Computed values

formula  space group  system  functional  remark  heat of formation [eV atom⁻¹]  experiment
rhombohedral double perovskite Ba₂BiTaO₆  -  -  SCAN  doubtful: it includes the strain energy of another functional's geometry  -2.8  -
Sr4Nb2O9  P-3m1  -  DFT-PBE  -  -2.9  -
Au₄PdIn₂Sn  Pmm2, #25  -  DFT-PBEsol  -  -0.2  -
SnGeBi₄Se₈  C2/m, #12  -  rev-vdW-DF2  -  -0.4  -
hexagonal BaTiS₃  P6₃/mmc, #194  -  SevenNet-0 (machine-learned potential)  -  -1.7  -
GaScSi2O7  C2  -  SevenNet-l3i5 (machine-learned potential)  -  -2.7  -
Sr2TiSnO6  P4/mmm  -  rVV10  doubtful: it includes the strain energy of another functional's geometry  -2.9  -
Zr₃N₂  R3̄m, #166  -  PET-MAD-S 1.6 (machine-learned potential)  -  -1.6  -
Cs₂PbGeI₆  Fm3̄m, #225  -  DFT (r2SCAN)  -  -1.2  -
WMo₃N₄  P3m1, #156  12% unlike-species pairs, P3m1 ordering  PET-OMat-S (machine-learned potential)  -  -0.4  -
Co₂InGe₆  P4/mbm, #127  -  DFT-PBE  -  0.1  -
CoCu5Sn6  P-3m1  -  DFT-PBE  -  0.0  -
ZrTa₂C₃  C2/m, #12  C2/m site ordering  DFT-PBE  -  -0.8  -
SnZnO₂  C2/m, #12  -  DFT (r2SCAN)  doubtful: it includes the strain energy of another functional's geometry  -1.3  -
Sc₃TaO₇  C222₁, #20  -  MACE-MPA-0 (machine-learned potential)  -  -3.4  -
WCrB₈  C2/m, #12  -  DFT-PBE  -  -0.2  -
GaAlB₂N₄  P3m1, #156  -  PET-MAD-S 1.6 (machine-learned potential)  -  -0.9  -
ZrSiO₄  P2, #3  -  DFT (r2SCAN)  doubtful: it includes the strain energy of another functional's geometry  -3.2  ZrSiO4 (phase not stated): formation enthalpy = -2034.7 kJ/mol (298 K)
SnZn₃O₄  Imm2, #44  -  DFT-PBEsol  -  -1.2  -
Zn₃NCl₃  Pm3̄m, #221  -  PET-OMat-S (machine-learned potential)  -  -0.4  -
ErHf  P6̄m2, #187  -  PET-OMat-S (machine-learned potential)  -  0.1  -
TiMoSe₂Te₂  Pm, #6  -  DFT (LDA)  -  -0.6  -
NaSn5  P-421m  -  DFT-PBEsol  -  -0.1  -
Tl₂Al₂SO₃  R3̄m, #166  -  DFT-PBE  -  -1.7  -
BAl₂P₂As  Imm2, #44  -  PET-MAD-S 1.6 (machine-learned potential)  -  -0.4  -
Mo₂SSe₃  P6̄m2, #187  -  DFT (LDA)  doubtful: it includes the strain energy of another functional's geometry  -0.8  -
Ga₄As₃Sb  Amm2, #38  -  PBE+D3  -  -0.3  -
EuPrAg5Si  Cmcm  -  PBE+U  -  -0.2  -
Ni₂AuSn  Fm3̄m, #225  -  DFT-PBE  -  -0.1  -
BiPb₂NbO₆  Pmm2, #25  -  DFT (LDA)  doubtful: it includes the strain energy of another functional's geometry  -1.9  -
Si₅C₃Ge₂  Imm2, #44  -  PET-MAD-S 1.6 (machine-learned potential)  -  0.1  -
Ti4CN3  C2/m  -  DFT (LDA)  -  -2.1  -